Computed values

compound  space group  functional  result
LaYPd4Sn2  No. 187  r²SCAN  absorption of a small sphere in water (400 to 700 nm) 23 μm²/μm³; absorption of a small sphere in water (700 to 1350 nm) 7.5 μm²/μm³
NiSb2Se4  No. 12  HSE06  theoretical band gap 1.26 eV